Calculated properties

Q: What does DFT-r2SCAN give for trisilver arsenate (Ag<sub>3</sub>AsO<sub>4</sub>) in R3c, #161?
A: The electric field gradient V<sub>zz</sub> at Ag is 13.5 ×10²¹ V/m², the quadrupole asymmetry parameter for silver is 0.58, the electric field gradient V<sub>zz</sub> at As is -1.95 ×10²¹ V/m², the quadrupole asymmetry parameter for arsenic is 0.00, the magnitude of the As quadrupole coupling constant is 14.6 MHz and the highest-frequency As NQR line is 7.32 MHz.

Q: What does DFT-HSE06 give for ZrSeS in Pmn2<sub>1</sub>, #31?
A: The theoretical E<sub>g</sub>^dir is 1.28 eV and the bandgap calculated with spin–orbit coupling (SOC) is 1.13 eV.
Experimentally, ZrSeS (P-3m1) has a band gap of 1.46 eV (single crystal, n-type, approximate).